Q: What does RPBE on rescaled rev-vdW-DF2 geometries give for the CoAl(110) slab with one Ta atom substituted at the Co site 2.1 Å below its Al/Co-terminated surface (remark: the same calculation in rev-vdW-DF2 missed its lab check on pure metals)?
A: The substitution energy of Ta for Co relative to solid Ta and ferromagnetic bulk Co is 1.32 eV.

Task: estimate the r2SCAN+rVV10 on rescaled rev-vdW-DF2 geometries result for W in place of one Al atom 4.2 Å below the Al/Ru-terminated RuAl(110) surface (remark: the same calculation in rev-vdW-DF2 missed its lab check on pure metals; the slab may have a lower magnetic state).
Answer: W_Al defect formation energy with chemical potentials from solid W and solid Al 0.29 eV